Calculated properties

amorphous SiO2 with 4.1 OH/nm², reaction [C4H9O3P]H* + Hf(NMe2)4 → [C4H9O3P]Hf(NMe2)3* + HNMe2 (Hf(NMe2)4 = tetrakis(dimethylamido)hafnium) at a full inhibitor layer of butylphosphonic acid (bound by BuPO3H2 + OH* → PC4H10O3* + H2O; 3.4 per nm²), less one molecule per cell,, 1.45 nm² supercell, gas pressure 10 Pa / transition-state theory on HSE06-D3(BJ)//r2SCAN+rVV10 (remark: not checked against measurements; a chelated product may be lower; an upper limit; one patch of a glass that a learned potential made; the slab has a lower form; with estimated vibrations) / log10(r_net / s⁻¹) per site at 150 °C, competing reactions neglected 4.1 / log10(r_net / s⁻¹) per site at 250 °C, competing reactions neglected 4.1 / log10(r_net / s⁻¹) per site at 350 °C, competing reactions neglected 4.0